Calculated properties

crystal; system; theory; remark; stable charge state at the VBM of amorphous InGaZn4O7 [e]; stable charge state at the CBM of amorphous InGaZn4O7 [e]
Ga substituting for Hf near the a-HfO2/a-InGaZn4O7 interface; 5-coordinated site (all O) in amorphous HfO2, 0.7 Å away from interface 1; TASK; "one site in one model; shallow levels aren't counted"; 1; -1
Zn substituting for Al near the a-Al2O3/a-InGaZn4O7 interface; 4-coordinated site (all O) in amorphous Al2O3, 5.2 Å away from interface 1; HSE06; "one site in one model; shallow levels aren't counted"; 1; -1